First-principles data

amorphous InGaZnO4, H atom (of a hydroxyl; nearest O at 0.991 and 1.74 Å; its O has Ga at 2.09 Å (which has 5 O), In at 2.11 Å (5 O), Zn at 2.23 Å (5 O)) at interstitial H (charge +1; as a hydroxyl; nearest metals In at 2.5 Å, Ga at 2.6 Å, Ga at 2.7 Å, Zn at 2.7 Å and In at 3.0 Å) by r2SCAN (remark: such values missed their lab check, which had only other elements; a learned potential made the glass) → C_Q (e²qQ/h) of ²H 0.216 MHz, EFG tensor asymmetry 0.07